Calculated properties

Crystal & Theory & Result \\
\hline
NC–Si–S–Si–F surface dimer under +1.6% strain & r2SCAN ΔSCF with a full core hole & N 1s core-level shift -1.22 eV; ΔE_B(Si 2p) of the right atom 1.28 eV \\
HS–Si–NH–Si–Br dimers at +0.5% strain & r2SCAN ΔSCF with a full core hole & N 1s core-level shift -1.10 eV; ΔE_B(Si 2p) of the right atom 1.21 eV \\
Br–Si–Si–NH2 surface dimer under +2% strain & VASP (PBE, half hole) & N 1s core-level shift -0.51 eV \\
−1% strained surface of F–Si–O–Si(NH)(O)–NH2 dimers & VASP (PBE, half hole) & N 1s core-level shift 1.08 eV; ΔBE(Si 2p, left atom) 2.20 eV \\
surface of H2N–Si–NH–Si–H dimers at an applied strain of +1.5% & VASP (PBE, half hole) & N 1s core-level shift -0.11 eV; ΔE_B(Si 2p) of the right atom 0.93 eV \\
HS–Si(O)–NH–Si–Cl dimers at +0.5% strain & VASP (PBE, half hole) & N 1s core-level shift -0.92 eV; ΔE_B(Si 2p) of the right atom 1.42 eV \\
HO–Si(NH)–O–Si–CN dimers at −1% strain & VASP (PBE, half hole) & N 1s core-level shift -0.67 eV; ΔBE(Si 2p, left atom) 1.55 eV; ΔE_B(Si 2p) of the right atom 1.57 eV \\
HO–Si(NH)–S–Si–OH dimer configuration under an applied strain of +0.5% & Quantum ESPRESSO (PBE, equivalent core) & N 1s core-level shift -1.30 eV; ΔE_B(Si 2p) of the right atom 1.41 eV \\